DFT results

InRbSe [Cmcm, orthorhombic] (under uniaxial strain of +2% in the [010] direction) was studied in HSE (remark: doubtful: the run may have ended in a false, metastable or unconverged electronic or spin state), where its calculated smallest direct gap equals 0.389 eV, its energy relative to the unstrained cell equals 1.536 meV/atom and its uniaxial stress, positive in tension equals 1.123 GPa.